DFT results

Task: estimate the PET-OMat-S (machine-learned potential) result for VPtS2Se2 (C2/m) (remark: doubtful: it includes the strain energy of another functional's geometry).
Answer: enthalpy of formation -0.5 eV/atom

Task: estimate the PET-OMAD-S (machine-learned potential) result for ordered Hf0.2Zr0.4Ti0.4N (R3m) (+2.4% (0001) biaxial strain).
Answer: volume per atom 11 A^3/atom

Q: What does SevenNet-0 (machine-learned potential) give for MgAl2ZrO6 (P4/mmm)?
A: The min. optical phonon freq. at Γ (imag. as negative) is -233.1 cm⁻¹.

Q: What does GFN1-xTB (tight binding) give for Ga2AlBAs4 (P3m1) (-4.5% uniaxial strain along [1-100]) (remark: without LO-TO splitting)?
A: The highest optical phonon frequency at Γ is 599 cm⁻¹.

Task: estimate the PBEsol result for SrIn2Ag (P4/mmm).
Answer: min. optical phonon freq. at Γ (imag. as negative) 72.06 cm⁻¹

Q: What does PBE give for ordered Hf0.5Ti0.5O2 (I-4m2) (at a pressure of 10 GPa)?
A: The mean high-frequency relative permittivity is 5.363, the static refractive index n(0) averaged over directions is 2.316 and the birefringence Δn (ne − no) is -0.157.
When Hf0.5Ti0.5O2 (orthorhombic, Pbcn) is measured, the refractive index is 2.08 (film, at 550 nm, as deposited, XPS Hf:Ti 0.48:0.52).

Task: estimate the PBE+D3(BJ) result for Al4N3As (P3m1) (remark: doubtful: the cell may not be fully relaxed).
Answer: enthalpy of formation -0.7 eV/atom

Task: estimate the PBEsol result for Zn2ScAl3O8 (Cm).
Answer: volume per atom 11 A^3/atom

Q: What does r²SCAN give for ZnSnO2 (P4mm)?
A: The directionally averaged hole effective mass (harmonic mean) is 1.299 m_e.

Q: What does TASK give for AlGa2N3 (Cc) (-1.5% uniaxial strain along [100], other dimensions held)?
A: The directionally averaged hole effective mass (harmonic mean) is 0.563 m_e.

Q: What does PBEsol give for ordered Ga0.8Al0.2P (R3m)?
A: The elastic modulus C13 is 41.43 GPa, the elastic modulus C33 is 173.5 GPa, the elastic modulus C44 is 45.59 GPa, the Poisson's ratio (Hill) is 0.248, the Vickers hardness (empirical model) is 7.797 GPa and the polycrystalline longitudinal elastic wave velocity vl is 6.376 km s⁻¹.

Q: What does PBEsol give for SrPbTi2O6 (Pmm2)?
A: The enthalpy of formation is -2.8 eV/atom.

Task: estimate the HSE06@PBE result for ZrSnSSe3 (P3m1) (+1.2% biaxial strain in the (0001) plane).
Answer: computed minimum direct energy gap 1.843 eV

Q: What does r²SCAN give for Au5CuSn6 (P-3m1) (-1.6% (0001) biaxial strain)?
A: The out-of-plane strain ε⊥ for the (0001) orientation is 1.202 %.

Task: estimate the PBE result for WN (P63mc).
Answer: density of electronic states g(E) within roughly 0.2 eV on either side of the Fermi level 0.691 states/eV per atom and Fermi velocity averaged over the Fermi surface 3.905 10⁵ m/s

Q: What does PET-MAD-S 1.6 (machine-learned potential) give for TiWCr2C2 (P4mm)?
A: The volume per atom is 11 A^3/atom.